* fluorinated α-Al₂O₃(0001) with 15.3×10¹⁴ F/cm², ligand transfer F* + Al(CH3)3 → CH3* + AlF(CH3)2, which hands CH3 to a top Al atom (originally bonded to 3 O and 3 F), 1.37 nm^2 surface supercell: r2SCAN+rVV10 C-Al separation at the saddle point (bond formed in the reaction) 2.06 Å, Al-F separation at the saddle point (bond formed in the reaction) 1.99 Å, Al-C separation at the saddle point (bond broken in the reaction) 2.16 Å, F–Al distance at the saddle point, shorter of two bonds broken by the reaction 1.76 Å, F–Al distance at the saddle point, longer of two bonds broken by the reaction 2.12 Å, lower limit of the imaginary vibrational frequency at the transition state 77 cm⁻¹
* α-AlF3(11-20), ligand transfer F* + Si(CH3)4 → CH3* + SiF(CH3)3, which hands CH3 to a top Al atom (originally bonded to 5 F), 1.39 nm² cell: r2SCAN+rVV10 C-Al separation at the saddle point (bond formed in the reaction) 2.03 Å, Si-F separation at the saddle point (bond formed in the reaction) 2.08 Å, Si-C separation at the saddle point (bond broken in the reaction) 2.40 Å, F-Al separation at the saddle point (bond broken in the reaction) 1.75 Å, lower limit of the imaginary vibrational frequency at the transition state 217 cm⁻¹